Compound & Space group & Functional & Result & expt. \\
\hline
MgB$_2$O$_4$ & Pbcn & DFT-r2SCAN & optical dielectric constant 2.68 & - \\
Ag$_4$HgGe$_2$S$_7$ & Cc & r2SCANh & optical dielectric constant 6.47; lowest zone-center optical phonon frequency 23 cm^-1; highest zone-centre vibrational frequency including the LO shift 434 cm^-1 & - \\
Mg3Al2N4 & C2/c & r2SCANh & optical dielectric constant 4.32; lowest zone-center optical phonon frequency 152 cm^-1; highest zone-centre vibrational frequency including the LO shift 883 cm^-1 & - \\
CaHf(BO$_3$)$_2$ & R$\bar{3}$ & PBE0 & optical dielectric constant 3.05; lowest zone-center optical phonon frequency 158 cm^-1; highest zone-centre vibrational frequency including the LO shift 1420 cm^-1 & - \\
Na$_7$BiO$_6$ & R3 & r2SCANh & optical dielectric constant 3.04; lowest zone-center optical phonon frequency 83 cm^-1; highest zone-centre vibrational frequency including the LO shift 574 cm^-1 & - \\
LuGaO$_3$ & P6$_3$cm & r2SCANh & optical dielectric constant 3.79; lowest zone-center optical phonon frequency 77 cm^-1; highest zone-centre vibrational frequency including the LO shift 733 cm^-1 & - \\
Na$_2$HgSnS$_4$ & I$\bar{4}$ & HSEsol & optical dielectric constant 4.43; lowest zone-center optical phonon frequency 52 cm^-1; highest zone-centre vibrational frequency including the LO shift 384 cm^-1 & - \\
ZrSn(BO$_3$)$_2$ & R$\bar{3}$ & r2SCANh & optical dielectric constant 4.07; lowest zone-center optical phonon frequency -26 cm^-1; highest zone-centre vibrational frequency including the LO shift 1377 cm^-1 & - \\
Rb2SbB3O8 & P21/c & r2SCANh & optical dielectric constant 2.66; lowest zone-center optical phonon frequency 35 cm^-1; highest zone-centre vibrational frequency including the LO shift 1409 cm^-1 & - \\
Ba$_3$In$_2$O$_6$ & I4/mmm & r2SCANh & optical dielectric constant 3.99; lowest zone-center optical phonon frequency 61 cm^-1; highest zone-centre vibrational frequency including the LO shift 630 cm^-1 & - \\
Li$_2$ZnS$_2$ & P3m1 & DFT-r2SCAN & optical dielectric constant 4.74 & - \\
V₂ZnBaO₇ & P2₁/c & r2SCAN+U & optical dielectric constant 3.72; lowest zone-center optical phonon frequency 30 cm^-1; highest zone-centre vibrational frequency including the LO shift 991 cm^-1; lowest polar phonon frequency 30 cm^-1; birefringence in the static limit 0.801 & - \\
AlTaO4 & C2/m & r2SCAN0 & optical dielectric constant 3.38; lowest zone-center optical phonon frequency 100 cm^-1; highest zone-centre vibrational frequency including the LO shift 1091 cm^-1 & - \\
chalcopyrite ZnSiAs$_2$ & - & DFT-r2SCAN & optical dielectric constant 10.92 & electronic permittivity = 10.308 (in the basal plane) \\
sulvanite-type Cu$_3$TaSe$_4$ & P$\bar{4}$3m & DFT-r2SCAN & optical dielectric constant 6.80 & - \\
Zn$_3$ScMo$_2$O$_8$ & P$\bar{1}$ & HSE06, on the structure from r2SCAN+U & optical dielectric constant 4.80 & - \\
Zn3(AsO4)2 & P21/c & DFT-HSE06 & optical dielectric constant 2.95; lowest zone-center optical phonon frequency 53 cm^-1; highest zone-centre vibrational frequency including the LO shift 939 cm^-1 & - \\
Pb2Ti3O8 & C2/m & DFT-r2SCAN & optical dielectric constant 5.59; lowest zone-center optical phonon frequency 71 cm^-1; highest zone-centre vibrational frequency including the LO shift 711 cm^-1; lowest polar phonon frequency 82 cm^-1; birefringence in the static limit 5.22 & - \\
PbPdF4 & I4/mcm & PBE0 & optical dielectric constant 3.03; lowest zone-center optical phonon frequency 58 cm^-1; highest zone-centre vibrational frequency including the LO shift 549 cm^-1 & - \\
ordered Cd$_{0.5}$Zn$_{0.5}$GeP$_2$ & I$\bar{4}$ & r2SCANh & optical dielectric constant 9.94; lowest zone-center optical phonon frequency 81 cm^-1; highest zone-centre vibrational frequency including the LO shift 408 cm^-1 & - \\
GdScO3 & Pnma & HSE06, on the structure from r2SCAN & optical dielectric constant 4.21 & - \\
NaGaVO$_4$ & P2/c & HSE06, on the structure from r2SCAN+U & optical dielectric constant 3.68 & - \\
Ca5Te4S & I-4m2 & HSEsol & optical dielectric constant 4.32; lowest zone-center optical phonon frequency 25 cm^-1; highest zone-centre vibrational frequency including the LO shift 340 cm^-1 & - \\
Li2Ta4O11 & R-3c & r2SCANh & optical dielectric constant 4.44; lowest zone-center optical phonon frequency 62 cm^-1; highest zone-centre vibrational frequency including the LO shift 931 cm^-1 & - \\
chalcopyrite AgAlS$_2$ & - & B3LYP & optical dielectric constant 4.89; lowest zone-center optical phonon frequency 47 cm^-1; highest zone-centre vibrational frequency including the LO shift 477 cm^-1 & - \\
SiC$_4$N$_4$H$_{10}$ & P2$_1$ & DFT-r2SCAN & optical dielectric constant 2.23; lowest zone-center optical phonon frequency 13 cm^-1; highest zone-centre vibrational frequency including the LO shift 3258 cm^-1; average frequency ω$_{avg}$ of the polar lattice vibrations 21 cm^-1 & - \\
ordered Hg$_{0.5}$Cd$_{0.5}$Te & R3m & HSEsol & optical dielectric constant 9.62; lowest zone-center optical phonon frequency 26 cm^-1; highest zone-centre vibrational frequency including the LO shift 160 cm^-1 & - \\
CsErTe$_2$ & P6$_3$/mmc & HSEsol & optical dielectric constant 5.91; lowest zone-center optical phonon frequency 27 cm^-1; highest zone-centre vibrational frequency including the LO shift 161 cm^-1 & - \\
Ga$_2$SiTe & I$\bar{4}$2d & DFT-HSE06 & optical dielectric constant 11.52; lowest zone-center optical phonon frequency 65 cm^-1; highest zone-centre vibrational frequency including the LO shift 415 cm^-1 & - \\
ordered Ga$_{0.5}$Al$_{0.5}$P & P$\bar{4}$m2 & B3LYP & optical dielectric constant 8.07; lowest zone-center optical phonon frequency 139 cm^-1; highest zone-centre vibrational frequency including the LO shift 470 cm^-1 & - \\
B-Gd$_2$O$_3$ & - & HSE06, on the structure from r2SCAN & optical dielectric constant 4.05 & Gd2O3 (phase not stated): electronic permittivity = 4.4 (from n squared) \\
MgNb$_2$O$_6$ & Pnma & DFT-HSE06 & optical dielectric constant 4.70; lowest zone-center optical phonon frequency -69 cm^-1; highest zone-centre vibrational frequency including the LO shift 937 cm^-1 & - \\